Calculated properties

We ran LAK on Cr3Si-type Nb3Rh and found that its density of electronic states g(E) within roughly 0.2 eV on either side of the Fermi level is 0.567 states/eV per atom.
When Y2AgAu (Fm-3m, No. 225) is calculated with PBEsol, the density of electronic states g(E) within roughly 0.4 eV on either side of the Fermi level is 0.740 states/eV per atom, the shear modulus (VRH average) is 32.62 GPa, the E_VRH is 86.91 GPa, the largest normal-mode wavenumber at the simulation cell's Brillouin-zone center is 157.2 cm-1, the YAg–YAu mixing energy (Pm-3m endmembers as reference) is -6.715 meV per atom and the ν (Hill average) is 0.332.
When Si2GeSn (Fmm2, No. 42) (+1.5% uniaxial deformation along [001]) is calculated with HSE06, the volume per atom is 25.6 Å3/atom.
We ran HSE06 on TiGeO4 (I-4m2) (+2% biaxial strain in the (001) plane) and found that its computed electronic band gap is 3.94 eV.
We ran r2SCAN+D4 on CaGa2SiP3N (Cm, No. 8) and found that its CBM effective mass is 0.19 m_0.
We ran HSE06 on In3B2NP4 (R3m, No. 160) and found that its E_f is 0.12 eV per atom.
When AgGaC4N4 (P-43m, No. 215) is calculated with r2SCAN, the volume per atom is 23.5 Å3/atom.
We ran GW (G0W0 from HSE06) on Sr4Zr3PbO12 (Im-3m, No. 229) (fixed Ba4Zr3PbO12 cell) and found that its computed min. direct gap is 4.292 eV.
We ran PBEsol on Ti6Al3CN2 (C2/m, No. 12) and found that its θ_D from elastic constants is 677.0 K.
We ran LAK on MgLaNO (P4/mmm, No. 123) and found that its E_f is -1.91 eV per atom.
We ran PBEsol on Ba7SrSi16 (Pm) and found that its computed electronic band gap is 0.60 eV.
We ran PBEsol on V2CrFe (Fm-3m, No. 225) (remark: without LO-TO splitting) and found that its highest Γ-point phonon frequency is 302 cm-1.
When CuAuMg6Zn4 (Imm2, No. 44) is calculated with SevenNet-0 (machine-learned potential), the volume per atom is 17.6 Å3/atom.
When MoMnIrGe (Imm2, No. 44) is calculated with PBEsol (remark: doubtful), the magnetization M is 0.53 μB per atom.
We ran HSE06 on Mn2FeIn (F-43m) (remark: not the ground state; doubtful) and found that its shear modulus (VRH average) is 35.78 GPa, its E_VRH is 92.82 GPa, its C11 is 88.21 GPa, its C12 is 70.13 GPa, its C44 is 80.99 GPa and its ν (Hill average) is 0.297.
When VPd5 (Cmmm, No. 65) is calculated with WC, the E_f is -0.23 eV per atom.